First-principles data

At the r2SCAN+rVV10//rev-vdW-DF2 level, Al(CH₃)₂Cl* → Al(CH₃)₂* + Cl* over the clean Al-terminated D023-ZrAl₃(110) surface (remark: this method puts whole depositions too far uphill) shows a reaction energy (each species adsorbed separately) of 0.04 eV.
According to r2SCAN+rVV10, the etch step (*Si)SiH3 + *Si-H → *Si-*Si + SiH4(g) (SiH4 leaving, with a neighbour's H; once the site has reacted with 2 H2) on Si(110), with one H on each top Si atom (1.25 nm² cell) (remark: this method missed its lab check on desorption; may include the relief of strain in an etched pit) has a reaction energy (to the separated products) of 0.14 eV and a desorption energy of the gaseous product of 0.22 eV.
According to rev-vdW-DF2, Al–CH₃CH(CH₂)CH₃ bond scission in Al(CH₃CH(CH₂)CH₃)(Me-amd)* yielding Al(Me-amd)* + CH₃CH(CH₂)CH₃* on RuAl(110) with Al/Ru termination (Me-amd: N,N'-dimethylacetamidinate) (remark: this method puts whole depositions too far uphill) has a reaction energy (each species adsorbed separately) of -0.07 eV.
According to RPBE//rev-vdW-DF2, the surface reaction Al(CH₃CH(CH₂)CH₃)(C5H5)(ad) → Al(CH₃CH(CH₂)CH₃)(ad) + C5H5(ad) on Al-terminated Ni₂Al₃ (101̄1) (remark: this method puts whole depositions too far uphill) has a reaction energy (each species adsorbed separately) of -1.17 eV.
At the optB88-vdW//rev-vdW-DF2 level, the decomposition step of surface-bound cyclic CCH(O)CH₂CH₂CHCHCH₂CH₂ to cyclic CCH(O)CH₂CH₂CCHCH₂CH₂ plus adsorbed H on Rh(100) (remark: not checked against measurements) shows a reaction energy (each species adsorbed separately) of -0.24 eV.
At the RPBE//rev-vdW-DF2 level, CCNH* → CCN* + H* on Pt(111) (remark: not checked against measurements) shows a reaction energy (each species adsorbed separately) of -0.10 eV.
At the optB88-vdW//rev-vdW-DF2 level, the decomposition of Al(CH₃)₃* to Al(CH₃)₂* + CH₃* on Al-terminated Al₃Ti(110) with an overlayer of 17.1 Al atoms nm⁻² (1.4 nm² of surface per periodic cell) (remark: this method puts whole depositions too far uphill) shows a reaction energy (each species adsorbed separately) of 0.01 eV.
According to r2SCAN+rVV10//rev-vdW-DF2, the reaction (Cp)* → cyclo[CCHCHCHCH]* + H* on Ni-terminated δ-Ni2Si(100) (axes b < a < c) precovered with 15.3 Si per nm² (1.05 nm² of surface per periodic cell) (remark: not checked against measurements; the surface itself rearranges) has a reaction energy (each species adsorbed separately) of -0.11 eV.
At the optB88-vdW//rev-vdW-DF2 level, the reaction Si2H6* → 2 SiH3* on Co/Si-terminated CoSi(100) precovered with 2.6 acac per nm² (1.56 nm² cell, acac: acetylacetonate) (remark: not checked against measurements; the surface itself rearranges; the layer rearranges into a higher form than its reference, and a lower one may exist; it may split as it lands) shows a reaction energy (each species adsorbed separately) of -0.02 eV.
At the rev-vdW-DF2//r2SCAN+rVV10 level, the ligand transfer F* + SiCl4 → Cl* + SiFCl3, which hands Cl to a top In atom (originally bonded to 6 F; already with 2 Cl in place of as many F) on InF₃ (011̄2) surface (simulation cell with a 1.17 nm² cross-section parallel to the surface) (remark: not checked against measurements; other bonds change too) shows a reaction energy (from the separated reactants to the separated products) of -0.20 eV, a reaction energy (from the separated reactants to the adsorbed products, before desorption) of -0.83 eV and a desorption energy of the gaseous product of 0.63 eV.
At the rev-vdW-DF2 level, the splitting of Zr(CH₃O)(CH₃)* into Zr(CH₃O)* and CH₃* on the silicon-terminated (021) face of ZrSi₂ (c the shortest axis, b the longest) (remark: this method puts whole depositions too far uphill) shows a reaction energy (each species adsorbed separately) of -0.77 eV.
According to RPBE//rev-vdW-DF2, the elementary step *CH₃CH₂CH₂CH₂ → *CH₃CH₂CH₂CH + *H on the Si/Ti-terminated (131) facet of TiSi₂ (C54 structure, a < b < c) (remark: not checked against measurements) has a reaction energy (each species adsorbed separately) of 0.12 eV.
At the r2SCAN+rVV10//rev-vdW-DF2 level, Ir(acac)2(ad) + H(ad) → Ir(acac)(ad) + acacH(ad) on the (100) face of iridium (Hacac: acetylacetone (enol), acac: acetylacetonate) (remark: this method puts whole depositions too far uphill) shows a reaction energy (each species adsorbed separately) of -0.25 eV.
According to RPBE//rev-vdW-DF2, the reaction H2O* + O* → 2 OH* on Al/Cu-terminated θ-CuAl2(101) (remark: not checked against measurements) has a reaction energy (each species adsorbed separately) of -0.45 eV.
At the r2SCAN+rVV10 level, the reaction Ta-N + CH3OH → Ta-OCH3 + H-N of one molecule with one Ta-N bond in amorphous Ta₃N₅ network (a single bond of length 2.11 Å selected for low TS energy, target Ta bound to 6 N, departing N bound to 4 Ta at 95°, 119° and 148° from the bond) (remark: this method missed its lab check on reaction energies; a learned potential made the glass; other bonds change too; the search is unsure in glasses with a metal; the attacked bond doesn't fully break) shows a reaction energy (from the free gas and the empty glass, negative if favourable) of 0.34 eV.
At the optB88-vdW//rev-vdW-DF2 level, the reaction NiCp(NO)* → Ni(Cp)* + NO* on Si-terminated NiSi2(111) precovered with 15.6 Si per nm² (1.15 nm² of surface per periodic cell) (remark: this method puts whole depositions too far uphill; the surface itself rearranges) shows a reaction energy (each species adsorbed separately) of 0.01 eV.
According to r2SCAN+rVV10, the reaction Hf-O + HBr → Hf-Br + H-O of one molecule with one Hf-O bond in amorphous HfSiO₄ network (lowest among the bonds of this kind examined) (remark: this method missed its lab check on reaction energies; a learned potential made the glass; the search is unsure in glasses with a metal; the attacked bond doesn't fully break) has a reaction energy (from the free gas and the empty glass, negative if favourable) of -1.38 eV.
At the rev-vdW-DF2 level, the reaction Zn(C2H5)2* → Zn(C2H5)* + C2H5* on Ni(111) (remark: this method puts whole depositions too far uphill) shows a reaction energy (each species adsorbed separately) of -0.90 eV.
According to rev-vdW-DF2, the reaction CH3CH2OH* → CH2CH2OH* + H* on Ru(0001) precovered with 4.9 C2H5 per nm² (1.02 nm² cell) (remark: not checked against measurements; the layer has a lower arrangement that the search missed; the search may have missed a lower arrangement of the layer) has a reaction energy (each species adsorbed separately) of 0.17 eV.
According to RPBE//rev-vdW-DF2, the reaction SiH3CH3* → SiH2CH3* + H* on Si-terminated CoSi2(111) precovered with 5.4 Co per nm² (1.12 nm² cell) (remark: not checked against measurements; an adsorbed state may be short-lived; it may split as it lands) has a reaction energy (each species adsorbed separately) of -0.62 eV.
At the rev-vdW-DF2 level, cleavage of fluorine from surface-bound Al(CH₃)₂F, with Al(CH₃)₂ and F both staying adsorbed, on NiAl(100) terminated by aluminum (remark: this method puts whole depositions too far uphill) shows a reaction energy (each species adsorbed separately) of -0.21 eV.
At the PBE0-D3(BJ) on r2SCAN+rVV10 geometries level, the reaction Zn-O + HBr → Zn-Br + H-O of one molecule with one Zn-O bond in amorphous InGaZnO₄ network (one Zn–O bond (2.05 Å, chosen for a low saddle-point energy), Zn under attack 4-fold coordinated by O, leaving O shared by 2 Ga and 2 Zn at 99°, 113° and 126° to the bond) (remark: the same calculation in r2SCAN+rVV10 missed its lab check on reaction energies; a learned potential made the glass; other bonds change too; the search is unsure in glasses with a metal; the molecule falls apart with no barrier) shows a reaction energy (from the free gas and the empty glass, negative if favourable) of -0.24 eV.
According to RPBE//r2SCAN+rVV10, the ligand transfer O* + PCl3 → O-PCl2* + Cl*, which hands Cl to a top Zr atom (originally bonded to 6 O) on uncovered monoclinic ZrO₂ (1̄11) (simulation cell with a 1.33 nm² cross-section parallel to the surface) (remark: not checked against measurements; the ligand ends on another atom) has a reaction energy (from the separated reactants to the product, at the best site found) of -1.06 eV.
According to r2SCAN+rVV10//rev-vdW-DF2, the reaction MoOBr* → MoBr* + O* on Mo/Si-terminated tetragonal MoSi2(110) (remark: this method puts whole depositions too far uphill) has a reaction energy (each species adsorbed separately) of 0.83 eV.